First-principles data

SiO2(101) (α-cristobalite, 4.9 single silanols/nm²), band of the O-H stretch of OH bonded to Si (2 modes per cell) at the reacting site after the step La-O-H* + HfCl4 → La-O-HfCl3* + HCl (earlier: LaCp3 binds at O-H and loses Cp as CpH, then H2O replaces the grafted group's Cp with OH, releasing CpH (twice)), 1.6 nm² supercell | r2SCAN+rVV10 (remark: not checked against measurements; the product may have lower forms) | infrared intensity (per cell, field normal to the surface): 19 km/mol
2×1-reconstructed (100) face of silicon with one hydrogen atom chemisorbed on every dimer atom, band of the skeletal bend at CH bonded to two C and Si (mixed with the Si-C stretch of CH bonded to two C and Si; bend of CH bonded to two C; the lower in wavenumber of 2 such; one mode per cell) at the reacting site after the step Si-H* + CoCp2 → Si-C5H5* + CoH(C5H5), 1.2 nm² supercell | DFT-PBEsol (remark: not checked against measurements; the product may have lower forms; rough, from few k-points) | infrared intensity (per cell, summed over both in-plane directions): 32 km/mol